DFT results

1. CsRbCd<sub>2</sub>P<sub>2</sub> in P-3m1, No. 164, on the lattice of CsKCd2P2: r2SCAN computed bandgap 0.77 eV
2. Al3Zr in P4/mmm, on the lattice of Mg3Zr: r²SCAN+rVV10 density of states within about 0.2 eV of the Fermi energy 0.739 states/eV per atom, Fermi velocity averaged over the Fermi surface 4.538 10⁵ m/s